| Formula | Case | Method | Remark | Result |
|---|---|---|---|---|
| CCC* dissociation into C2* and C* on Mo(110) | - | RPBE//rev-vdW-DF2 | - | activation barrier relative to the adsorbed reactant 0.90 eV |
| loss of one H atom from adsorbed CH2C(C)C to the Ru(10-15) surface, leaving CHC(C)C* and H* | - | rev-vdW-DF2 | this method missed its lab check | activation barrier relative to the adsorbed reactant 1.08 eV |
| the reaction Al(CH3)ClI* → AlClI* + CH3* on Al-terminated Al3Ta(110) | - | RPBE//rev-vdW-DF2 | the saddle has no imaginary mode on a rigid slab | activation barrier relative to the adsorbed reactant 0.77 eV; ETS relative to the gas-phase reactant -0.41 eV |
| SiClF3* → SiF3* + Cl* on the Mo/Si-terminated (110) surface of tetragonal MoSi2 | - | rev-vdW-DF2 | this method missed its lab check | activation barrier relative to the adsorbed reactant 0.36 eV; ETS relative to the gas-phase reactant -0.10 eV |
| loss of one H atom from adsorbed CH2CC to the Rh(211) surface, leaving CHCC* and H* | - | RPBE//rev-vdW-DF2 | - | activation barrier relative to the adsorbed reactant 1.05 eV |
| the reaction Ru(dmbd)* → Ru(CH3C(CH2)C(CH2)CH2)* + H* on Ru/Si-terminated CsCl-type RuSi(110) | dmbd: 2,3-dimethylbutadiene | r2SCAN+rVV10//rev-vdW-DF2 | the same calculation in rev-vdW-DF2 missed its lab check; the barrier may be too low, as DFT didn't follow the whole path | activation barrier relative to the adsorbed reactant 1.06 eV |